Within LAK on r²SCAN geometries, an O atom (bonded to 2 In and 2 Zn at 1.95 to 2.22 Å) in amorphous In-Ga-Zn oxide (In:Ga:Zn = 3:1:1) (defect-free, quenched sample 7) (remark: such values missed their lab check; a learned potential made the glass; the sign means little, as η is near 1) is found to have an electric quadrupole coupling constant C_Q of the O-17 nucleus of -2.27 MHz. Within LAK on r²SCAN geometries, an O atom (bonded to 2 In and 1 Ga; 3.57 Å from the defect) at interstitial H (charge +1; as a hydroxyl; nearest metals In at 2.5 Å, In at 2.6 Å, In at 2.6 Å, In at 2.7 Å and In at 3.2 Å) in amorphous indium gallium zinc oxide with an atomic ratio of In:Ga:Zn = 10:1:1 (remark: such values missed their lab check; a learned potential made the glass) is found to have an electric quadrupole coupling constant C_Q of the O-17 nucleus of 3.36 MHz. Within HSE06 on r²SCAN geometries, an O atom (bonded to 4 Zn; 3.97 Å from the defect) at interstitial H (charge +1; as a hydroxyl; nearest metals Zn at 2.3 Å, Zn at 2.4 Å, Zn at 2.5 Å, Zn at 2.8 Å and In at 3.3 Å) in amorphous In-Zn-O with In:Zn = 1:3 (remark: such values missed their lab check; a learned potential made the glass; includes a lasting rearrangement of the glass) is found to have an electric quadrupole coupling constant C_Q of the O-17 nucleus of 2.57 MHz. Within r²SCAN, an O atom (bonded to 2 Ga and 1 Zn; 2.96 Å from the defect) at interstitial H (charge -1; as a hydroxyl; nearest metals Zn at 2.7 Å, In at 2.7 Å, In at 3.1 Å, Zn at 3.2 Å and Ga at 3.3 Å) in amorphous indium gallium zinc oxide with an atomic ratio of In:Ga:Zn = 1:4:1 (remark: such values missed their lab check; a learned potential made the glass; metals trap two of the electrons, and in HSE06 such forms are almost never as stable as charge +1) is found to have an electric quadrupole coupling constant C_Q of the O-17 nucleus of 4.89 MHz and a quadrupolar asymmetry parameter η_Q of 0.63. Within r²SCAN with semicore states, an O atom (bonded to 4 Zn at 1.88 to 2.01 Å) in amorphous In-Zn-O with In:Zn = 1:5 (defect-free, quenched sample 4) (remark: such values missed their lab check; a learned potential made the glass) is found to have an electric quadrupole coupling constant C_Q of the O-17 nucleus of 1.19 MHz. Within r²SCAN, an O atom (neighbours Ga at 1.86 Å (which has 5 O), Ga at 1.91 Å (5 O), Zn at 2.03 Å (4 O); 2.8 Å from the defect) at an O vacancy holding one H (charge +1; as H on metal; the missing O was bonded to 1 In, 1 Ga and 1 Zn; nearest metals In at 1.7 Å, Zn at 2.1 Å, Ga at 2.4 Å, In at 3.2 Å and In at 3.4 Å) in amorphous In-Ga-Zn oxide (In:Ga:Zn = 2:3:1) (remark: such values missed their lab check; a learned potential made the glass; includes a lasting rearrangement of the glass) is found to have an electric quadrupole coupling constant C_Q of the O-17 nucleus of 6.67 MHz and a quadrupolar asymmetry parameter η_Q of 0.32. An O atom (bonded to 1 In, 1 Ga and 2 Zn; 3.26 Å from the defect) at an O vacancy (charge +2; the missing O was bonded to 2 Ga and 1 Zn; nearest metals Ga at 1.9 Å, Zn at 2.1 Å, Ga at 2.6 Å, Ga at 3.2 Å and Zn at 3.3 Å) in amorphous indium gallium zinc oxide with an atomic ratio of In:Ga:Zn = 1:3:2 was studied in r²SCAN (remark: such values missed their lab check; a learned potential made the glass), where its electric quadrupole coupling constant C_Q of the O-17 nucleus equals 3.75 MHz and its quadrupolar asymmetry parameter η_Q equals 0.53. Within LAK on r²SCAN geometries, an O atom (bonded to 4 In; 3.99 Å from the defect) at interstitial H (charge +1; as a hydroxyl; nearest metals In at 2.6 Å, In at 2.7 Å, In at 2.7 Å, In at 2.8 Å and In at 2.8 Å) in amorphous In-Zn-O with In:Zn = 5:1 (remark: such values missed their lab check; a learned potential made the glass) is found to have an electric quadrupole coupling constant C_Q of the O-17 nucleus of 4.23 MHz. An O atom (bonded to 2 Ga and 1 Zn; 3.30 Å from the defect) at an O vacancy (charge +2; the missing O was bonded to 3 Ga; nearest metals Ga at 2.0 Å, Ga at 2.2 Å, Ga at 2.2 Å, Ga at 3.1 Å and Ga at 3.6 Å) in amorphous Ga-Zn-O with Ga:Zn = 5:1 was studied in r²SCAN (remark: such values missed their lab check; a learned potential made the glass), where its electric quadrupole coupling constant C_Q of the O-17 nucleus equals 5.98 MHz and its quadrupolar asymmetry parameter η_Q equals 0.36. Within r²SCAN, an O atom (bonded to 1 In and 2 Ga; 2.59 Å from the defect) at an O vacancy holding two H (charge 0; as two H on metals; the missing O was bonded to 1 In and 2 Ga; nearest metals Ga at 1.6 Å, Ga at 2.1 Å, In at 2.4 Å, Ga at 3.2 Å and Ga at 3.6 Å) in amorphous In-Ga-O with In:Ga = 1:5 (remark: such values missed their lab check; a learned potential made the glass) is found to have an electric quadrupole coupling constant C_Q of the O-17 nucleus of 4.35 MHz and a quadrupolar asymmetry parameter η_Q of 0.42. Within r²SCAN, an O atom (bonded to 2 Ga and 1 Zn; 3.93 Å from the defect) at an O vacancy (charge +2; the missing O was bonded to 1 Ga and 2 Zn; nearest metals Zn at 2.3 Å, Zn at 2.4 Å, Ga at 2.5 Å, Zn at 2.9 Å and Ga at 3.0 Å) in amorphous indium gallium zinc oxide with an atomic ratio of In:Ga:Zn = 1:3:6 (remark: such values missed their lab check; a learned potential made the glass) is found to have an electric quadrupole coupling constant C_Q of the O-17 nucleus of 4.62 MHz and a quadrupolar asymmetry parameter η_Q of 0.74. An O atom (bonded to 3 Ga at 1.84 to 2.00 Å) (the 3rd highest in coupling of 3 such) in amorphous Ga2O3 (defect-free, quenched sample 6) was studied in LAK on r²SCAN geometries (remark: such values missed their lab check; a learned potential made the glass), where its electric quadrupole coupling constant C_Q of the O-17 nucleus equals 4.77 MHz. An O atom (bonded to 3 In and 1 Zn at 2.08 to 2.24 Å) in amorphous indium gallium zinc oxide with an atomic ratio of In:Ga:Zn = 3:2:1 (defect-free, quenched sample 4) was studied in r²SCAN with semicore states (remark: such values missed their lab check; a learned potential made the glass), where its electric quadrupole coupling constant C_Q of the O-17 nucleus equals 3.39 MHz. An O atom (bonded to 1 Ga and 2 Zn; 2.62 Å from the defect) at an O vacancy holding one H (charge -1; as H on metal; the missing O was bonded to 2 Ga and 1 Zn; nearest metals Ga at 1.2 Å, Ga at 1.7 Å, Zn at 2.7 Å, Ga at 3.5 Å and Zn at 3.6 Å) in amorphous Ga-Zn-O with Ga:Zn = 1:1 was studied in r²SCAN (remark: such values missed their lab check; a learned potential made the glass; metals trap two of the electrons; the sign means little, as η is near 1), where its electric quadrupole coupling constant C_Q of the O-17 nucleus equals 4.98 MHz and its quadrupolar asymmetry parameter η_Q equals 0.96. Within HSE06 on r²SCAN geometries, an O atom (bonded to 1 Ga and 2 Zn; 3.42 Å from the defect) at an O vacancy holding two H (charge +2; as one H on metal and a hydroxyl; the missing O was bonded to 1 In, 1 Ga and 2 Zn; nearest metals Zn at 2.0 Å, Zn at 2.0 Å, In at 2.2 Å, Ga at 2.4 Å and Zn at 3.4 Å) in amorphous indium gallium zinc oxide with an atomic ratio of In:Ga:Zn = 1:1:2 (remark: such values missed their lab check; a learned potential made the glass) is found to have an electric quadrupole coupling constant C_Q of the O-17 nucleus of 4.64 MHz. Within LAK on r²SCAN geometries, an O atom (bonded to 1 In, 2 Ga and 1 Zn; 3.27 Å from the defect) at an O vacancy holding one H (charge -1; as H on metal; the missing O was bonded to 1 In, 1 Ga and 2 Zn; nearest metals Zn at 1.3 Å, Ga at 1.9 Å, Zn at 1.9 Å, In at 2.6 Å and Ga at 3.2 Å) in InGaZnO4 quenched into the amorphous state at 3 K ps⁻¹ (remark: such values missed their lab check; a learned potential made the glass; it may ionize in a larger cell; metals trap two of the electrons, and in HSE06 such forms are almost never as stable as charge +1) is found to have an electric quadrupole coupling constant C_Q of the O-17 nucleus of -1.68 MHz. Within r²SCAN, an O atom (bonded to 2 In and 1 Ga; 3.02 Å from the defect) at an O vacancy with one H 4.1 Å away (charge -1; as H on metal; the missing O was bonded to 1 In and 2 Ga; the metals nearest to the vacant site are In at 1.6 Å, In at 1.6 Å, In at 2.9 Å, In at 3.2 Å and Ga at 3.5 Å) in amorphous In-Ga-O with In:Ga = 2:1 (remark: such values missed their lab check; a learned potential made the glass; metals trap two of the electrons, and in HSE06 such forms are almost never as stable as charge +1) is found to have an electric quadrupole coupling constant C_Q of the O-17 nucleus of 4.47 MHz and a quadrupolar asymmetry parameter η_Q of 0.50. An O atom (bonded to 1 In and 2 Ga; 2.73 Å from the defect) at an O vacancy holding one H (charge +1; as H on metal; the missing O was bonded to 2 In and 1 Ga; nearest metals Ga at 1.7 Å, In at 2.1 Å, In at 2.3 Å, Ga at 3.4 Å and Ga at 3.5 Å) in amorphous In-Ga-O with In:Ga = 1:2 was studied in HSE06 on r²SCAN geometries (remark: such values missed their lab check; a learned potential made the glass), where its electric quadrupole coupling constant C_Q of the O-17 nucleus equals 6.59 MHz. Within r²SCAN, an O atom (bonded to 2 Ga and 2 Zn; 3.40 Å from the defect) at an O vacancy holding two H (charge +2; as one H on metal and a hydroxyl; the missing O was bonded to 2 Ga and 1 Zn; nearest metals Ga at 1.9 Å, Ga at 1.9 Å, Ga at 2.9 Å, Zn at 3.0 Å and Zn at 3.3 Å) in amorphous Ga-Zn-O with Ga:Zn = 1:2 (remark: such values missed their lab check; a learned potential made the glass) is found to have an electric quadrupole coupling constant C_Q of the O-17 nucleus of -2.28 MHz and a quadrupolar asymmetry parameter η_Q of 0.73. An O atom (bonded to 1 In and 3 Zn; 2.68 Å from the defect) at an O vacancy holding two H (charge +2; as one H on metal and a hydroxyl; the missing O was bonded to 1 In and 3 Zn; nearest metals Zn at 1.9 Å, Zn at 2.0 Å, In at 2.2 Å, Zn at 2.2 Å and Zn at 2.8 Å) in amorphous In-Zn-O with In:Zn = 1:2 was studied in HSE06 on r²SCAN geometries (remark: such values missed their lab check; a learned potential made the glass), where its electric quadrupole coupling constant C_Q of the O-17 nucleus equals -2.48 MHz. An O atom (bonded to 2 In and 1 Zn; 3.30 Å from the defect) at an O vacancy (charge 0; the missing O was bonded to 3 In and 1 Zn; nearest metals In at 1.6 Å, In at 2.1 Å, In at 2.4 Å, Zn at 2.7 Å and In at 3.7 Å) in amorphous In-Zn-O with In:Zn = 2:1 was studied in LAK on r²SCAN geometries (remark: such values missed their lab check; a learned potential made the glass; it may ionize in a larger cell), where its electric quadrupole coupling constant C_Q of the O-17 nucleus equals 4.62 MHz. An O atom (bonded to 1 In, 2 Ga and 1 Zn; 2.91 Å from the defect) at interstitial H (charge -1; as H on metal; nearest metals In at 1.8 Å, In at 1.9 Å, Zn at 2.7 Å, Zn at 3.0 Å and In at 3.2 Å) in amorphous indium gallium zinc oxide with an atomic ratio of In:Ga:Zn = 2:1:1 was studied in HSE06 on r²SCAN geometries (remark: such values missed their lab check; a learned potential made the glass; usually not the lowest form at this charge), where its electric quadrupole coupling constant C_Q of the O-17 nucleus equals -1.20 MHz. Within r²SCAN with semicore states, an O atom (bonded to 1 In and 2 Ga at 1.81 to 2.13 Å) in amorphous In-Ga-O with In:Ga = 1:1 (defect-free, quenched sample 8) (remark: such values missed their lab check; a learned potential made the glass) is found to have an electric quadrupole coupling constant C_Q of the O-17 nucleus of 5.96 MHz. An O atom (bonded to 3 In and 1 Ga; 3.72 Å from the defect) at interstitial H (charge -1; as a hydroxyl; nearest metals In at 2.6 Å, In at 2.7 Å, In at 2.8 Å, Zn at 3.2 Å and In at 3.2 Å) in amorphous In-Ga-Zn oxide (In:Ga:Zn = 4:1:1) was studied in HSE06 on r²SCAN geometries (remark: such values missed their lab check; a learned potential made the glass; it may ionize in a larger cell; metals trap two of the electrons, and in HSE06 such forms are almost never as stable as charge +1), where its electric quadrupole coupling constant C_Q of the O-17 nucleus equals 2.05 MHz.